Simulation summary

Formula, Case, Method, Remark, Result
amorphous SiO2 with 4.1 OH per nm², "reaction O-H* + Si3H8 → O-SiH2(SiH3)* + SiH4, 1.45 nm² cell", r²SCAN+rVV10, this method missed its lab check on barriers; one patch of a glass that a learned potential made; the slab has a lower form, ΔE‡ (from the adsorbed state) 1.85 eV; TS energy relative to separated reactants 1.20 eV
otherwise H-covered Si(111), "reaction SiH2Cl2(g) → SiH2Cl* + Cl* (dissociative adsorption) at two neighbouring top atoms (bare Si and bare Si), 1.15 nm² cell", RPBE//r²SCAN+rVV10, r2SCAN+rVV10 missed its lab check on barriers, "transition-state energy relative to the adsorbed state 0.02 eV; transition state energy with respect to the isolated reactants 0.20 eV; Ea,rev 2.04 eV; overall reaction barrier, maximum energy rise from any state to a subsequent state 0.20 eV"